hydroxylated hexagonal La2O3(0001) (10.0 OH nm⁻²), reaction O-Zr(NMe2)3* + H2O → O-Zr(NMe2)2(OH)* + HNMe2 (co-reactant's ligand exchange; following O-H* + Zr(NMe2)4 → O-Zr(NMe2)3* + HNMe2; the grafted Zr is bonded to one O and two OH of the surface), 1.20 nm² slab cell by r²SCAN+rVV10 (remark: the saddle covers only a later part of the step) => Bader net atomic charge on the reacting Zr atom, transition state 2.55 e, Bader net atomic charge on the reacting N atom, transition state -1.09 e, Bader net atomic charge on the reacting O atom, transition state -1.27 e, Bader net atomic charge on the reacting H atom, transition state 0.39 e